formula	symmetry	case	theory	energy relative to the unstrained cell [meV/atom]	uniaxial stress, positive in tension [GPa]
ScGaN₂	No. 166	ε_[112̄0] = -1.5%, uniaxial	SevenNet-l3i5 (machine-learned potential)	1.550	-3.262